Simulation summary

Compound; System; Method; Remark; Quadrupole coupling C_Q of ¹⁷O [MHz]
amorphous phase of InGaZnO₄ (3 K/ps quench); O atom (bonded to 1 In, 1 Ga and 1 Zn at 1.80 to 2.16 Å), undefected host, quenched structure no. 2; r²SCAN with semicore states; "such values missed their lab check; a learned potential made the glass"; 4.94
amorphous In-Ga-Zn oxide (In:Ga:Zn = 5:1:6); "O atom (bonded to 2 In, 1 Ga and 1 Zn; 3.56 Å from the defect) at interstitial H (charge +1; as a hydroxyl; nearest metals Zn at 2.6 Å, Ga at 2.7 Å, Zn at 2.8 Å, Zn at 2.8 Å and In at 2.9 Å)"; HSE06 on r²SCAN geometries; "such values missed their lab check; a learned potential made the glass"; 1.54
amorphous In-Ga-Zn oxide (In:Ga:Zn = 3:1:2); O atom (bonded to 1 In and 2 Ga at 1.82 to 2.27 Å), defect-free, quenched sample 4; LAK on r²SCAN geometries; "such values missed their lab check; a learned potential made the glass"; 4.22
amorphous indium gallium zinc oxide with an atomic ratio of In:Ga:Zn = 2:1:2; "O atom (bonded to 2 In and 1 Zn; 2.96 Å from the defect) at an O vacancy holding two H (charge 0; as two H on metals; the missing O was bonded to 2 In and 2 Zn; nearest metals In at 2.2 Å, In at 2.2 Å, Zn at 2.6 Å, Zn at 3.1 Å and In at 3.7 Å)"; LAK on r²SCAN geometries; "such values missed their lab check; a learned potential made the glass"; 5.32